| Formula | Method | Remark | Bond dissociation energy at 0 K [eV] |
|---|---|---|---|
| gas-phase dissociation WF5(OSiMe3) → WF5 + OSiMe3 | B2GP-PLYP-D3(BJ)//ωB97X-D3(BJ) | not checked against measurements | 4.94 |
| gas-phase dissociation InH3(NHMe2) → InH3 + HNMe2 | r2SCAN-D4//ωB97X-D3(BJ) | not checked against measurements | 0.93 |